DFT results

| crystal | space group | system | functional | remark | result |
|---|---|---|---|---|---|
| Sr2Sc2B4O11 | P-1 | v_O center, on the 2i (0.04, 0.24, 0.56) site | r2SCAN with HSE06 band edges | - | transition level above valence band (+2/0) 3.76 eV; transition level below conduction band (+2/0) 2.71 eV; transition level above valence band (0/-1) 5.36 eV; transition level below conduction band (0/-1) 1.11 eV; transition level above valence band (-1/-2) 5.61 eV; transition level below conduction band (-1/-2) 0.85 eV |
| WSb2O6 | P-1 | Cl_O center, on the 2i (0.31, 0.12, 0.44) site | r2SCAN with HSE06 band edges | further charges may be stable | transition level above valence band (+1/0) 2.43 eV; transition level below conduction band (+1/0) 0.01 eV |
| SrTeSe2 | Pm | O_Se center, 2c (-0.01, 0.25, 0.65) | r2SCAN+rVV10 with HSE06 band edges | further charges may be stable | transition level above valence band (0/-2) 0.74 eV; transition level below conduction band (0/-2) 0.20 eV |
| rutile HfO2 | P4_2/mnm | v_O center | DD-RSH-CAM | further charges may be stable | transition level above valence band (+2/+1) 4.13 eV; transition level below conduction band (+2/+1) 2.74 eV; transition level above valence band (+1/0) 4.88 eV; transition level below conduction band (+1/0) 1.98 eV |
| BaAgSb | P63/mmc | Ag vacancy | HSE06 | - | transition level above valence band (0/-1) 0.00 eV; transition level below conduction band (0/-1) 0.51 eV |
| HgMgSe2 | P-4m2 | F_Se center | HSE06 | - | transition level above valence band (+1/0) 1.50 eV; transition level below conduction band (+1/0) 0.01 eV |
| Ga4CdAs4Se | R3m | Ga_Cd center | r2SCAN with HSE06 band edges | - | transition level above valence band (+1/0) 1.11 eV; transition level below conduction band (+1/0) 0.00 eV |
| NbLaCa2O6 | R3 | Zr_La center | HSE06 | further charges may be stable | transition level above valence band (+1/0) 4.47 eV; transition level below conduction band (+1/0) 0.85 eV |
| VScTe2O8 | P2_1/c | Te_V center | HSE06 | - | transition level above valence band (+1/-1) 2.24 eV; transition level below conduction band (+1/-1) 1.75 eV; transition level above valence band (-1/-2) 2.50 eV; transition level below conduction band (-1/-2) 1.49 eV |
| MoMgSr2O6 | I4/m | v_Mo center | r2SCAN with HSE06 band edges | further charges may be stable | transition level above valence band (-2/-6) 2.63 eV; transition level below conduction band (-2/-6) 0.91 eV |
| tetragonal rutile SnO2 | - | (Nb_Sn–Sb_Sn) defect complex | r²SCAN | - | transition level above valence band (+2/+1) 2.01 eV |
| gamma-Ge3N4 | Fd-3m | N on Ge's site, site 8a at 0.12 0.12 0.12 | HSE06 | further charges may be stable | transition level above valence band (+1/-1) 2.05 eV; transition level below conduction band (+1/-1) 1.39 eV; transition level above valence band (-1/-2) 3.40 eV; transition level below conduction band (-1/-2) 0.04 eV |
| HfGe2O6 | C2/c | H_i center | HSE06 | - | transition level above valence band (+1/-1) 4.33 eV; transition level below conduction band (+1/-1) 1.63 eV |
| HgCu2SiTe3S | Cm | N_S center | r2SCAN+rVV10 with HSE06 band edges | - | transition level above valence band (0/-1) 0.02 eV; transition level below conduction band (0/-1) 0.77 eV |
| Nb2Ba4TeO12 | R3m | O_i center | r2SCAN with HSE06 band edges | further charges may be stable | transition level above valence band (+4/+3) 0.28 eV; transition level below conduction band (+4/+3) 4.15 eV; transition level above valence band (+3/+2) 0.66 eV; transition level below conduction band (+3/+2) 3.77 eV; transition level above valence band (+2/+1) 0.73 eV; transition level below conduction band (+2/+1) 3.70 eV |
| Mg8B5N10I | Imma | N on B's site, site 8h at 0 0.04 0.65 | HSE06 | further charges may be stable | transition level above valence band (+2/+1) 1.75 eV; transition level below conduction band (+2/+1) 2.19 eV; transition level above valence band (+1/0) 2.00 eV; transition level below conduction band (+1/0) 1.94 eV |